First-principles data

## Na5TaWSe8 in P-4, #81
r²SCAN+rVV10 results
shear modulus: 7 GPa
elastic modulus: 20 GPa

## Ra2InSb2F in P42/mcm, #132
r²SCAN+rVV10 results
shear modulus: 19.3 GPa
elastic modulus: 49.1 GPa